Calculated properties

When ordered Sn0.5Ge0.5Se [R-3m] is calculated with SevenNet-l3i5 (machine-learned potential), the atomic volume is 25 Å^3/atom.

When CrVO3 [R3c] is calculated with DFT-HSE06, the net magnetic moment μ is 0.2 μ_B/atom.

We ran DFT-PBE on L11 NiCu [R-3m] and found that its electronic DOS in a window of about ±0.2 eV centered on the Fermi energy is 0.845 states/eV per atom and its average vF is 3.522 10⁵ m/s.

When chalcopyrite CuGaSe2 [I-42d] (+1% uniaxial strain along [110]) is calculated with DFT-PBEsol, the E_strain is 0.531 meV/atom and the uniaxial tensile stress (negative in compression) is 0.832 GPa.